We ran r²SCAN on orthorhombic barium chromium nitride (BaCrN2) [Cmce] and found that its calculated density is 5.56 g/cm^3, its E_compound − E_competing phases is 29 meV atom⁻¹, its E_coh is 4.75 eV per atom and its D(EF) is 0.21 per eV per atom.

We ran the study of a defect (r2SCAN, along one configuration coordinate) on substitutional nickel on the gallium site (NiGa) in monoclinic Ga2Ag2SeS3 [C2] and found that its FWHM of the defect emission band at 300 K is 0.26 eV and its defect electron-phonon coupling strength (Huang-Rhys S) is 7.8.

We ran LDA on Y3GeN2 [P63/mmc] and found that its atomic volume is 17 Å³/atom.

We ran r²SCAN on the (001) surface of Ba2HoTaO6 [I4/m] and found that its cation-site CO adsorption energy is -0.45 eV.

When rhombohedral lutetium tungsten oxide (Lu6WO12) [R-3] is calculated with HSE, the net magnetization is 0.0 μB/atom.

We ran r2SCAN+rVV10 on an orthorhombic Hf-Zr-Rh compound HfZr2Rh3(110) slab [Immm] and found that its WF is 4.0 eV.

We ran r2SCAN+rVV10 on monoclinic YSbSe3 [P2_1/m] and found that its atomic volume is 28 Å³/atom.

When orthorhombic Nb-Ir compound Nb3Ir5 [Amm2] is calculated with r²SCAN, the calculated density is 16.75 g/cm^3, the E_compound − E_competing phases is 54 meV atom⁻¹, the E_coh is 7.45 eV per atom and the D(EF) is 0.60 per eV per atom.

When FeCo4Ni8 [C2/m] is calculated with r²SCAN, the maximum local moment m_max is 3.02 Bohr magnetons, the magnetization is 1.33 T, the magnitude of the spin polarization at the Fermi level is 67 % and the FM stabilisation energy against the most favourable competing order is 60 meV per magnetic atom.

We ran r²SCAN on cubic nickel iridium silicide (NiIrSi) [F-43m] and found that its calculated density is 11.49 g/cm^3, its E_compound − E_competing phases is -16 meV atom⁻¹ and its D(EF) is 0.39 per eV per atom.

We ran r²SCAN on orthorhombic Rb2GeTeO6 [Imma] and found that its net magnetization is 0.0 μB/atom.

When trigonal sodium platinum selenide (NaPt2Se3) [P-3m1] is calculated with r2SCAN+rVV10, the elastic shear modulus is 19 GPa and the Young's modulus is 50 GPa.